First-principles data

Neutral Se_Ni (4-fold site) in AgNi5Se8 (No. 119) (calculated in a cell of 28 atoms) was studied in DFT (LDA), where its near-Fermi-level density of states (DOS, window half-width ≈ 0.4 eV) equals 0.590 states/eV per atom. Neutral Ir_Zr in Zr3IrCoNiAl3 (No. 143) (calculated in a cell of 27 atoms) was studied in DFT (LDA), where its near-Fermi-level density of states (DOS, window half-width ≈ 0.4 eV) equals 0.601 states/eV per atom. Within MS0, Pt3B2 (No. 167) is found to have a near-Fermi-level density of states (DOS, window half-width ≈ 0.4 eV) of 0.149 states/eV per atom. Within BLYP, BaTiBi3 (P63/mmc) is found to have a near-Fermi-level density of states (DOS, window half-width ≈ 0.4 eV) of 0.644 states/eV per atom. Within SOGGA, neutral v_Hf in a sheet of Hf2TiTe6 (calculated in a cell of 27 atoms) (remark: doubtful) is found to have a near-Fermi-level density of states (DOS, window half-width ≈ 0.4 eV) of 0.472 states/eV per atom. Within DFT-PBEsol, As_Ge in CrCoGe (No. 194) (1-in-12 replacement) is found to have a near-Fermi-level density of states (DOS, window half-width ≈ 0.4 eV) of 1.034 states/eV per atom, a spin polarisation in the vicinity of the Fermi level of 24.65 %, a M_tot per cell of 26.67 μB and a highest spin magnetic moment among all atomic sites of 1.706 μB. Cd_In (site 2 of 4) in AuInSn (No. 8) (1-in-12 replacement) was studied in DFT (LDA), where its near-Fermi-level density of states (DOS, window half-width ≈ 0.4 eV) equals 0.370 states/eV per atom. NbNiCuAl (No. 216) was studied in vdW-DF, where its near-Fermi-level density of states (DOS, window half-width ≈ 0.4 eV) equals 0.592 states/eV per atom. Within DFT-PBEsol, As_Si in ZrCoSiGe (No. 160) (As doping level: 25%) is found to have a near-Fermi-level density of states (DOS, window half-width ≈ 0.4 eV) of 0.526 states/eV per atom. Within DFT-PBEsol, Al substituting for Ti in D019 Ti3In (P63/mmc) (1 in 18) is found to have a near-Fermi-level density of states (DOS, window half-width ≈ 0.4 eV) of 1.215 states/eV per atom. Within DFT-HSE06, MgSc4PtCu2 (R-3m) is found to have a near-Fermi-level density of states (DOS, window half-width ≈ 0.4 eV) of 0.574 states/eV per atom. A neutral B interstitial in CoGa5 (I4/mcm) (24-atom cell) was studied in r²SCAN+rVV10, where its near-Fermi-level density of states (DOS, window half-width ≈ 0.4 eV) equals 0.219 states/eV per atom. Neutral v_Ni (4-fold site) in CuNi5Te8 (No. 119) (calculated in a cell of 28 atoms) was studied in AM05, where its near-Fermi-level density of states (DOS, window half-width ≈ 0.4 eV) equals 0.627 states/eV per atom. Hg_In (site 3 of 3) in Ba2AuIn4Ge3 (No. 115) (Hg doping level: 12.5%) was studied in r²SCAN+SOC, where its near-Fermi-level density of states (DOS, window half-width ≈ 0.4 eV) equals 0.367 states/eV per atom. Within optPBE-vdW, Zr_Sc (site 3 of 3) in YSc3Cu4 (No. 123) (1-in-12 replacement) (remark: doubtful: the average over energy may be far from the value at the Fermi level itself, and can even change the other way) is found to have a near-Fermi-level density of states (DOS, window half-width ≈ 0.4 eV) of 0.874 states/eV per atom. Within DFT-r2SCAN, Zn_Al (site 3 of 3) in Y2RhAl8 (No. 123) (Zn doping level: 3.12%) is found to have a near-Fermi-level density of states (DOS, window half-width ≈ 0.4 eV) of 0.276 states/eV per atom.